Crystal	Symmetry	Theory	Result
AsBaPt	No. 187	r2SCAN+rVV10	mean Bader basin volume (Ba) 25.8 Å³; mean Bader basin volume (Pt) 27.0 Å³; mean Bader basin volume (As) 24.1 Å³
AuBr4Rh	No. 15	r2SCAN+rVV10	mean Bader basin volume (Au) 31.8 Å³; mean Bader basin volume (Rh) 14.6 Å³; mean Bader basin volume (Br) 31.5 Å³
K2USb2S6	C2/m	r2SCAN+rVV10	mean Bader basin volume (K) 21.9 Å³; mean Bader basin volume (U) 19.9 Å³; mean Bader basin volume (Sb) 20.4 Å³; mean Bader basin volume (S) 32.5 Å³
H6Mg3Mo	No. 148	DFT (r2SCAN)	mean Bader basin volume (Mg) 5.8 Å³; mean Bader basin volume (Mo) 20.9 Å³; mean Bader basin volume (H) 9.4 Å³
Ga4SnS7	Pmn21	DFT (r2SCAN)	mean Bader basin volume (Ga) 12.4 Å³; mean Bader basin volume (Sn) 30.7 Å³; mean Bader basin volume (S) 29.2 Å³
As3Co8O16	No. 12	r2SCAN+U	mean Bader basin volume (Co) 9.0 Å³; mean Bader basin volume (As) 7.0 Å³; mean Bader basin volume (O) 12.4 Å³
Au2Pd5Zr	No. 55	DFT (r2SCAN)	mean Bader basin volume (Zr) 12.2 Å³; mean Bader basin volume (Pd) 16.0 Å³; mean Bader basin volume (Au) 18.3 Å³
hexagonal barium titanate	No. 194	DFT (r2SCAN)	mean Bader basin volume (Ba) 21.2 Å³; mean Bader basin volume (Ti) 6.9 Å³; mean Bader basin volume (O) 12.7 Å³
CGd2N6Si4	No. 14	DFT (r2SCAN)	mean Bader basin volume (Gd) 15.3 Å³; mean Bader basin volume (Si) 3.5 Å³; mean Bader basin volume (C) 17.4 Å³; mean Bader basin volume (N) 15.3 Å³
CrRu4Ti5	No. 123	DFT (r2SCAN)	mean Bader basin volume (Ti) 9.5 Å³; mean Bader basin volume (Cr) 16.9 Å³; mean Bader basin volume (Ru) 19.9 Å³
Bi4Ca2O18Ti5	No. 41	DFT (r2SCAN)	mean Bader basin volume (Ca) 11.4 Å³; mean Bader basin volume (Bi) 17.9 Å³; mean Bader basin volume (Ti) 7.0 Å³; mean Bader basin volume (O) 12.8 Å³
La6NO5	No. 12	DFT (r2SCAN)	mean Bader basin volume (La) 20.8 Å³; mean Bader basin volume (O) 13.4 Å³; mean Bader basin volume (N) 15.3 Å³